First-principles data

formula, space group, system, measured, functional, remark, result
Ge5SSe3Te, R3m, "(11-20) surface, 4.0 Å film", -, DFT-PBEsol, -, EA 4.0 eV
Ru3Pt2Ni, P3m1, "(11-20) surface, 8.1 Å film", -, HISS, -, calculated bandgap energy 0.0 eV
SrH4N2, I4_1/amd, "(001) surface, 10.9 Å film", -, DFT-HSE06, -, calculated smallest valence-to-conduction band gap at the same k-point 3.397 eV
MoWPt2Pd2, Pmm2, -, -, DFT-PBEsol, -, cell length a 2.746 Å; unit-cell edge length b 3.923 Å; unit-cell edge length c 16.41 Å; mass density 16.58 g/cc; mean nearest-neighbor separation 2.711 Å; W–neighbour distance averaged over the 12 closest atoms 2.748 Å
LaRu2Ge2, I4/mmm, "(100) surface, 8.5 Å film", -, DFT-PBEsol, -, density of states N(E) averaged over approximately EF ± 0.2 eV 0.891 states/eV per atom
KNaPdSe2, Cmc2_1, "(110) surface, 14.3 Å film", -, BEEF-vdW, doubtful: it includes the strain energy of another functional's geometry, surface energy 0.7 J m-2
Ba2CaRuO6, Fm-3m, -, -, HSEsol, not the ground state, density of states N(E) averaged over approximately EF ± 0.4 eV 0.300 states/eV per atom; spin polarization near EF 99.92 %; maximum spin magnetic moment on a single atom 1.244 Bohr magnetons
Y2IrSi2, C2/m, -, -, vdW-DF-cx, -, calculated bandgap energy 0.0 eV
K2NiF4-type K2ZnF4, -, "(100) surface, 10.2 Å film", -, HISS, -, calculated bandgap energy 7.0 eV
Mg2CdZnS4, Cm, -, -, DFT-PBEsol, -, effective mass of electrons 0.19 m_0
In3GaSe2S2, P3m1, "Sn at the In position (site 4 of 6), 1 in 18", -, r2SCAN+D3(BJ)-ATM, doubtful, total spin moment ms of the cell 0.333 Bohr magnetons; maximum spin magnetic moment on a single atom 0.050 Bohr magnetons
InGa7N7As, Pm, "neutral N vacancy defect (site 3 of 7), 32-atom cell", -, DFT-PBEsol, -, density of states N(E) averaged over approximately EF ± 0.4 eV 0.113 states/eV per atom
Mg2C3, Pnnm, -, -, HISS, -, calculated bandgap energy 2.8 eV
K2Pt, Fm-3m, "Sr at the K position, 1 in 16", -, PET-MAD-S 1.6 (machine-learned potential), -, substitution energy E_sub -1.2 eV
Nb2InC MAX phase, P6_3/mmc, "neutral C vacancy defect, 32-atom cell", -, r2SCAN+rVV10, -, density of states N(E) averaged over approximately EF ± 0.4 eV 0.457 states/eV per atom
Nb6CuAsP, P-6, -, -, MS-PBEl, -, ΔEf -0.4 eV/atom
Pt5Al3, Pbam, "Ni at the Pt position (next to 5 Al and 7 Pt), 1 in 20", -, optB88-vdW, doubtful: it includes the strain energy of another functional's geometry, substitution energy E_sub 0.4 eV
Lu5ScIn2O, I4mm, -, -, DFT-r2SCAN, -, mass density 9.497 g/cc; mean nearest-neighbor separation 2.530 Å; cell length a 6.618 Å; unit-cell edge length c 9.304 Å; mean nearest-neighbour (NN) separation for scandium 2.212 Å; mean nearest-neighbour (NN) separation for lutetium 2.350 Å
Mg2CdTeO6, R3, "neutral Te vacancy defect, 40-atom cell", -, DFT-HSE06, -, calculated E_gap (HOMO-LUMO) 2.231 eV; total spin moment ms of the cell 6 Bohr magnetons; maximum spin magnetic moment on a single atom 0.755 Bohr magnetons
Ta2RuPdSn2, I-42d, -, -, DFT-r2SCAN, -, effective mass of electrons 0.80 m_0
Ba2AuSi, R3m, -, -, DFT-r2SCAN, -, cell length a 4.533 Å; unit-cell edge length c 26.72 Å; mass density 5.235 g/cc; mean nearest-neighbor separation 3.001 Å; minimum nearest-neighbour distance 2.617 Å
rhombohedral perovskite LaAlO3, -, -, band gap 5.6 eV (perovskite), DFT-HSE06, -, calculated maximum gap around the Fermi energy 5.336 eV; calculated E_gap (HOMO-LUMO) 5.336 eV
K2Pb2Ge2O7, P-3, -, -, r2SCAN50, -, calculated bandgap energy 6.7 eV
Np2Ni2In, P4/mbm, -, -, DFT-r2SCAN, not the ground state, density of states N(E) averaged over approximately EF ± 0.2 eV 1.044 states/eV per atom; spin polarization near EF 44.23 %; maximum spin magnetic moment on a single atom 3.666 Bohr magnetons
Ag2SiAs2, I-42d, "(110) surface, 12.0 Å film", -, DFT-HSE06, -, surface energy 0.4 J m-2
Pd13Pt2Au18, P1, middle pair, -, DFT-HSE06, -, density of states N(E) averaged over approximately EF ± 0.4 eV 0.409 states/eV per atom
Zn2Si2PAs3, C2, "S substituting for P, 1 in 4", -, r2SCAN+SOC, -, calculated maximum gap around the Fermi energy 1.126 eV; calculated E_gap (HOMO-LUMO) 0.000 eV
Mg3YCu8, Cm, "neutral Cu vacancy defect (site 2 of 4), 36-atom cell", -, DFT (LDA), -, density of states N(E) averaged over approximately EF ± 0.4 eV 0.460 states/eV per atom
La3CoAl3Sn2, P-62m, -, -, DFT-HSE06, doubtful: it includes the strain energy of another functional's geometry, ΔEf -0.6 eV/atom
M'-LuTaO4, -, "Mo at the Lu position, 1 in 4", -, DFT-r2SCAN, -, substitution energy E_sub 6.2 eV
PtNi5, P4/mmm, "(110) surface, 3.6 Å film", -, r2SCAN+rVV10, doubtful: it includes the strain energy of another functional's geometry, surface energy 2.6 J m-2
HfNbSn2S8, -, "neutral Sn vacancy defect (site 2 of 2) in a sheet, 36-atom cell", -, DFT-HSE06, -, density of states N(E) averaged over approximately EF ± 0.4 eV 0.217 states/eV per atom